| crystal | symmetry | case | method | result |
|---|---|---|---|---|
| Cs₂MnTe₂ | C2/c | Cu replacing Mn (CuMn), 1 out of 6 | PBE | total spin moment per cell 4 μB; maximum atom-resolved spin moment 4.103 μB |
| MgZnO₂ | P3m1 | neutral Mg vacancy (VMg) (site 1 of 3), relative to the pure elements, supercell of 36 atoms | PBEsol | ΔEf 8.65 eV |